Calculated properties

| Crystal | System | Theory | Remark | Result |
|---|---|---|---|---|
| gas-phase ion-pair formation e⁻ + Zr(MeCp)2(OMe) → Zr(MeCp)2⁺ + OCH3⁻ + e⁻ | - | r2SCAN-D4//ωB97X-D3(BJ) | not checked against measurements | thermochemical onset at 0 K 8.34 eV |
| the reaction Rh(MeCp)(chd)(g) + 24 HCOOH(g) → Rh(s) + 36 CO(g) + 39/2 H2(g) + 12 H2O(g) | chd: 1,3-cyclohexadiene | CCSD(T) with measured sublimation enthalpies | - | ΔH_rxn(298 K) 19.62 eV |
| two-atom system of uncharged Pd and La in free space | lowest-lying state found, central collision (b = 0), energy in the centre-of-mass frame | scalar-relativistic ωB97M-V | not checked against measurements | r_min(E = 1 eV) 1.855 angstrom; r_min(E = 3 eV) 1.780 angstrom; r_min(E = 10 eV) 1.633 angstrom; r_min(E = 30 eV) 1.440 angstrom; r_min(E = 100 eV) 1.197 angstrom; r_min(E = 300 eV) 0.973 angstrom |
| a-InGaZnO (In:Ga:Zn = 10:1:1) | O atom (bonded to 3 In at 2.09 to 2.18 Å), defect-free, melt-quenched sample 2 | r2SCAN | such values missed their lab check; a learned potential made the glass | C_Q(¹⁷O) 5.15 MHz; EFG tensor asymmetry 0.32 |